Simulation summary

Compound	Symmetry	Case	Theory	Remark	Result
trigonal lithium hexafluorohafnate	P-31m	substitutional S impurity at the F site	r2SCAN with HSE06 band edges	further charges may be stable	zero phonon line (hole capture at charge -1) 5.21 eV; relaxation energy (hole capture at charge -1) 1.59 eV; mean phonon energy (hole capture at charge -1) 51 meV; lower bound on the Huang Rhys factor (hole capture at charge -1) 30.9; classical barrier to nonradiative capture (hole capture at charge -1) 2.07 eV; emission peak if radiative (hole capture at charge -1) 3.63 eV
triclinic As1 In3 Se6	P-1	Se antisite on the In site, Wyckoff site 2i, x = 0.35, y = 0.64, z = 0.64	HSE06 hybrid DFT	-	transition level above valence band (+1/-1) 0.75 eV; transition level below conduction band (+1/-1) 0.66 eV
β-nickel monoaluminide	-	dilute solid solution of germanium	r2SCAN meta-GGA	it replaces Al; with a chemical potential of -1.14 eV for the replaced atom	heat of solution from its element 0.03 eV
orthorhombic Ca1 O11 Ti5	Pnma	neutral Ca vacancy, Ca-rich	r2SCAN meta-GGA	-	change of net moment 0.0 μB
CaGeO3	P-1	N on O's site, site 2i at 0.2 0.98 0.38, in the growth that favours it most	r2SCAN with HSE06 band edges	further charges may be stable	formation energy with Fermi level in mid gap 2.45 eV
4H-silicon carbide	-	substitutional vanadium impurity at the Si site complexed with a substitutional Cl impurity at the C site	HSE06 hybrid DFT	-	transition level above valence band (+3/+2) 0.63 eV; transition level below conduction band (+3/+2) 2.51 eV; transition level above valence band (+2/+1) 2.23 eV; transition level below conduction band (+2/+1) 0.91 eV; transition level above valence band (+1/0) 2.66 eV; transition level below conduction band (+1/0) 0.48 eV
α-pentatantalum trisilicide	-	(101)-oriented surface, Ta termination above Si	r2SCAN meta-GGA	-	outer atoms move out from slab middle (Ta) -0.36 Å
ε-Cu3Sb	Pmmn	(011) surface, ending in Sb over Cu	r2SCAN meta-GGA	-	tensile surface stress averaged over directions 2.7 N/m
cubic C1 La3 Tl1	Pm-3m	(100)-oriented surface, LaTl termination above La₂C and, on the other side, La₂C termination above LaTl	r2SCAN meta-GGA	-	mean surface energy 0.74 J/m²; mean tensile surface stress averaged over directions 1.2 N/m
orthorhombic Al8 Fe2 La1	Pbam	(010)-oriented surface, Al termination above LaAl, Al, Al, Al, Fe, Fe, Al and 3 Al	r2SCAN meta-GGA	-	work function 3.81 eV
monoclinic hafnium oxide	-	Li interstitial complexed with the Hf vacancy	PBE0	the host may rearrange around v_Hf–Li_i(+1)	transition level above valence band (+1/-1) 1.88 eV
orthorhombic Sc2 Te1	Pnma	dilute solid solution of aluminum	r2SCAN meta-GGA	it replaces Te; with a chemical potential of -2.72 eV for the replaced atom	heat of solution from its element -1.12 eV